As-doped Ge (Fd-3m, 8.1×10²⁰ cm⁻³, 1.85 at.% substitutional As), neutral dopants arranged periodically, fixed undoped r2SCAN cell, without spin-orbit interaction, Ec evaluated at L | r2SCAN (remark: the same calculation in HSE06 missed its lab check; the sampled k-points may miss some valleys) | electron optical effective mass: 0.180 m0 | unscreened plasma energy ħω_p: 2.49 eV
β-phase Ga₂O₃ (C2/m) at a doping level of 1.6×10²¹ cm⁻³ (H substituting for 2.78% of the O atoms), ordered neutral dopants, 3 Ga neighbors (1 tetrahedral), undoped-host lattice (r2SCAN), site sym. m, w/o SOC | LAK on r2SCAN geometries (remark: the same calculation in HSE06 missed its lab check; another form is close in energy, and other methods may prefer it) | electron optical effective mass: 0.626 m0 | unscreened plasma energy ħω_p: 1.87 eV
ZnO (space group P63mc) doped with 2.6×10²¹ cm⁻³ H (6.25% of the O sublattice), neutral dopant in a 3m configuration, repeated periodically, cell clamped at the dopant-free r2SCAN lattice, SO coupling ignored | LAK on r2SCAN geometries (remark: the same calculation in HSE06 missed its lab check; another form is close in energy, and other methods may prefer it; the mass is rough, as the band is strongly mixed) | electron optical effective mass: 1.15 m0 | unscreened plasma energy ħω_p: 1.78 eV
ZnO (space group P63mc) doped with 1.2×10²¹ cm⁻³ Ge (2.78% of the Zn sublattice), periodic neutral impurities, r2SCAN lattice of the undoped host, spin-orbit coupling neglected | LAK on r2SCAN geometries (remark: the same calculation in HSE06 missed its lab check) | electron optical effective mass: 0.568 m0 | unscreened plasma energy ħω_p: 2.39 eV
R3m InGaZnO₄ with 25% of the Zn atoms replaced by Ge (3.1×10²¹ cm⁻³), Ga and Zn on separate crystal planes, periodically arranged neutral dopants, cell fixed to the undoped r2SCAN one, spin-orbit interaction omitted | HSE06 on r2SCAN geometries (remark: this method missed its lab check) | electron optical effective mass: 0.656 m0 | unscreened plasma energy ħω_p: 3.59 eV
InAs:S (F-43m, N_S = 6.6×10²⁰ cm⁻³, 3.7% of As sites), periodic doping, neutral charge state, lattice vectors held at pristine r2SCAN+rVV10 values, SOC off | r2SCAN (remark: the same calculation in HSE06 missed its lab check; the sampled k-points may miss some valleys) | electron optical effective mass: 0.246 m0 | unscreened plasma energy ħω_p: 1.92 eV
R3m InGaZnO₄ with 25% of the Ga atoms replaced by Hf (3.1×10²¹ cm⁻³), Ga and Zn on separate crystal planes, periodically arranged neutral dopants, cell fixed to the undoped r2SCAN one, spin-orbit interaction omitted | LAK on r2SCAN geometries (remark: the same calculation in HSE06 missed its lab check) | electron optical effective mass: 0.633 m0 | unscreened plasma energy ħω_p: 2.59 eV
β-phase Ga₂O₃ (C2/m) at a doping level of 3.2×10²¹ cm⁻³ (Ge substituting for 8.33% of the Ga atoms), charge-neutral periodic doping, site bonded to 4 oxygen atoms, cell fixed to the undoped r2SCAN lattice, dopant site symmetry m, no spin-orbit interaction | r2SCAN (remark: the same calculation in HSE06 missed its lab check; another form is close in energy, and other methods may prefer it) | electron optical effective mass: 0.571 m0 | unscreened plasma energy ħω_p: 2.77 eV